Simulation summary

Compound  Space group  Theory  Result
AlNi$_2$Ti  P6$_3$/mmc, hexagonal  SevenNet-0 (machine-learned potential)  volume per atom 13.4 Å³ per atom
LiZrPtIn  F-43m  PBEsol  static dielectric constant ε$_0$ 25.6